Calculated properties

[TASK] arsenopyrite iron arsenic sulfide, pressurized to 1.5 GPa: calculated energy gap = 0.85 eV; vs measured: FeAsS (P21/c) at ambient pressure: band gap = 0.78 eV